Simulation summary

compound, symmetry, functional, result
BaNi8P4, "I4/m, No. 87", DFT-r2SCAN, unscreened plasma energy of the conduction electrons 2.92 eV; minimum Drude plasma frequency over polarization directions 2.86 eV; lowest volume plasmon energy Ep 16.64 eV; localised surface plasmon Q factor (−ε1/ε2) for 633 nm light 0.33; opaque-surface solar absorptance α_sol 42 %; luminous transmittance of a 10 nm thick film 33 %
LaPdCuGa, "R3m, No. 160", DFT-r2SCAN, unscreened plasma energy of the conduction electrons 4.89 eV; minimum Drude plasma frequency over polarization directions 2.77 eV; lowest volume plasmon energy Ep 12.33 eV; localised surface plasmon Q factor (−ε1/ε2) for 633 nm light 0.53; opaque-surface solar absorptance α_sol 38 %; luminous transmittance of a 10 nm thick film 41 %
Ta6Zn7, R-3m, DFT-r2SCAN, unscreened plasma energy of the conduction electrons 2.46 eV; minimum Drude plasma frequency over polarization directions 2.14 eV; lowest volume plasmon energy Ep 18.36 eV; localised surface plasmon Q factor (−ε1/ε2) for 633 nm light 0.04; opaque-surface solar absorptance α_sol 42 %; luminous transmittance of a 10 nm thick film 23 %
Ag4ZnIn7, "P-3m1, No. 164", DFT-r2SCAN, unscreened plasma energy of the conduction electrons 7.33 eV; minimum Drude plasma frequency over polarization directions 5.83 eV; lowest volume plasmon energy Ep 10.32 eV; localised surface plasmon Q factor (−ε1/ε2) for 633 nm light 1.3; opaque-surface solar absorptance α_sol 16 %; luminous transmittance of a 10 nm thick film 16 %
Sc6P3TeS2, C2/m, DFT-r2SCAN, unscreened plasma energy of the conduction electrons 3.77 eV; minimum Drude plasma frequency over polarization directions 2.95 eV; lowest volume plasmon energy Ep 18.04 eV; opaque-surface solar absorptance α_sol 59 %; luminous transmittance of a 10 nm thick film 53 %; hyperbolic bandwidth 0.00 eV
Sr2In3, "Cmce, No. 64", DFT-r2SCAN, unscreened plasma energy of the conduction electrons 3.30 eV; minimum Drude plasma frequency over polarization directions 2.09 eV; lowest volume plasmon energy Ep 10.27 eV; localised surface plasmon Q factor (−ε1/ε2) for 633 nm light 0.28; opaque-surface solar absorptance α_sol 39 %; luminous transmittance of a 10 nm thick film 29 %
Zr4Sn, "Imma, No. 74", DFT-r2SCAN, unscreened plasma energy of the conduction electrons 2.09 eV; minimum Drude plasma frequency over polarization directions 1.59 eV; lowest volume plasmon energy Ep 16.47 eV; localised surface plasmon Q factor (−ε1/ε2) for 633 nm light 0.02; opaque-surface solar absorptance α_sol 41 %; luminous transmittance of a 10 nm thick film 24 %
YScSbSe, R3m, r2SCAN+rVV10, unscreened plasma energy of the conduction electrons 2.48 eV; minimum Drude plasma frequency over polarization directions 2.00 eV; lowest volume plasmon energy Ep 15.96 eV; onset of interband transitions 0.49 eV; opaque-surface solar absorptance α_sol 59 %; luminous transmittance of a 10 nm thick film 37 %
Ti3Rh3Ge2Si, P-62m, DFT-r2SCAN, unscreened plasma energy of the conduction electrons 2.46 eV; minimum Drude plasma frequency over polarization directions 1.96 eV; lowest volume plasmon energy Ep 18.69 eV; opaque-surface solar absorptance α_sol 46 %; luminous transmittance of a 10 nm thick film 19 %; hyperbolic bandwidth 0.00 eV
YNbSn, "P4/nmm, No. 129", DFT-r2SCAN, unscreened plasma energy of the conduction electrons 3.38 eV; minimum Drude plasma frequency over polarization directions 2.17 eV; lowest volume plasmon energy Ep 15.15 eV; opaque-surface solar absorptance α_sol 48 %; luminous transmittance of a 10 nm thick film 21 %; hyperbolic bandwidth 0.00 eV
La6BiP2Se3, "C2/m, No. 12", r2SCAN+rVV10, unscreened plasma energy of the conduction electrons 3.13 eV; minimum Drude plasma frequency over polarization directions 2.56 eV; lowest volume plasmon energy Ep 1.41 eV; width of the transparency window above the plasmon 0.00 eV; opaque-surface solar absorptance α_sol 62 %; luminous transmittance of a 10 nm thick film 60 %
Ag5PTe6, "C2/m, No. 12", r2SCAN+rVV10, unscreened plasma energy of the conduction electrons 4.09 eV; minimum Drude plasma frequency over polarization directions 3.88 eV; lowest volume plasmon energy Ep 15.17 eV; localised surface plasmon Q factor (−ε1/ε2) for 633 nm light 0.10; opaque-surface solar absorptance α_sol 36 %; luminous transmittance of a 10 nm thick film 25 %
MgIrPdZn, "F-43m, No. 216", DFT-r2SCAN, unscreened plasma energy of the conduction electrons 6.19 eV; lowest volume plasmon energy Ep 15.55 eV; localised surface plasmon Q factor (−ε1/ε2) for 633 nm light 0.38; opaque-surface solar absorptance α_sol 35 %; luminous transmittance of a 10 nm thick film 27 %; interband ε2 averaged over 800–2500 nm 28
Mg7In2Ga2, "C2/m, No. 12", DFT-r2SCAN, unscreened plasma energy of the conduction electrons 5.32 eV; minimum Drude plasma frequency over polarization directions 4.81 eV; lowest volume plasmon energy Ep 11.82 eV; localised surface plasmon Q factor (−ε1/ε2) for 633 nm light 1.3; opaque-surface solar absorptance α_sol 18 %; luminous transmittance of a 10 nm thick film 15 %
Y5Pd2Sb, "I4/mcm, No. 140", DFT-r2SCAN, unscreened plasma energy of the conduction electrons 1.92 eV; minimum Drude plasma frequency over polarization directions 1.86 eV; lowest volume plasmon energy Ep 12.92 eV; localised surface plasmon Q factor (−ε1/ε2) for 633 nm light 0.33; opaque-surface solar absorptance α_sol 46 %; luminous transmittance of a 10 nm thick film 42 %
Ba2Pt6SnAs, "C2/m, No. 12", DFT-r2SCAN, unscreened plasma energy of the conduction electrons 3.29 eV; minimum Drude plasma frequency over polarization directions 2.51 eV; lowest volume plasmon energy Ep 11.41 eV; opaque-surface solar absorptance α_sol 45 %; luminous transmittance of a 10 nm thick film 24 %; hyperbolic bandwidth 0.00 eV